Compound & Symmetry & Functional & Result \\
\hline
Hf3B2 & P4/mbm & DFT-r2SCAN & surface formation energy of the most favourable termination of the easiest face at the B-rich extreme 1.81 J/m^2; B-rich-limit work function ϕ of the energetically favoured termination of the easiest-to-form face 3.43 eV \\
Ta$_{3}$B$_{2}$ & P4/mbm, no. 127 & DFT-r2SCAN & surface formation energy of the most favourable termination of the easiest face at the B-rich extreme 3.37 J/m^2 \\
Ni3SiB & C2/m & DFT-r2SCAN & surface formation energy of the most favourable termination of the easiest face at the B-rich extreme 1.42 J/m^2; work function Φ of the most stable surface in its lowest-energy termination (B-rich limit) 4.81 eV \\